r²SCAN ΔSCF on r²SCAN+rVV10 geometries run on bare, unpassivated amorphous InGaZnO4, O atom (bonded to C) of intact adsorbed CoCp(CO)2, at a coverage of 0.86/nm² (remark: not checked against measurements; one small patch, and a learned potential made the glass; a bond of the surface opens) finished: core-level O 1s binding-energy shift (relative to O bonded to C in gaseous CoCp(CO)2) = 0.14 eV, initial-state part of the O 1s shift (relative to O bonded to C in gaseous CoCp(CO)2) = 1.20 eV, final-state (screening) part of the O 1s shift (relative to O bonded to C in gaseous CoCp(CO)2) = -1.06 eV